{"compound": "AsRhZr", "space_group": "F4̄3m", "system": "neutral As_Rh center, 24-atom cell, μ_i = μ_i(pure element)", "method": "DFT (PBEsol)", "formation energy [eV]": 4.32}
{"compound": "MoS₄V", "space_group": "Cm", "method": "DFT (r2SCAN)", "density of states within about 0.2 eV of the Fermi level [states/eV per atom]": 0.475}
{"compound": "FeO₈RbS₂", "space_group": "P3̄", "system": "Cl_O center (4-fold site), substituted fraction x = 1/24", "method": "r2SCAN+rVV10", "remark": "not the ground state", "substitution energy [eV]": 2.21}
{"compound": "Mg10LaPd2", "space_group": "Fmmm", "system": "Ca substituting for La, 1 in 4", "method": "DFT (PBEsol)", "substitution energy [eV]": 0.31}